| Crystal | Case | Theory | Remark | Segregation energy of Ca from the film's middle, negative if favorable [eV per Ca] |
|---|---|---|---|---|
| freestanding Hf0.5Zr0.5O2 membrane with (001) faces and 6 cation layers, derived from the polar oIII polymorph (Pca2_1) | polar axis c, Hf and Zr in alternate planes, 1×2 cell, with 2 × (OH⁻ added on the positive face and H⁺ added on the negative face), doped with 1 Ca for Hf and 1 O vacancy per 53 Å² cell, dopants in the outermost cation layer at the polarization's negative face | LDA on r2SCAN+rVV10 geometries | the same calculation in r2SCAN+rVV10 missed its lab check; includes a rearrangement of a face with the dopants in the middle | -1.174 |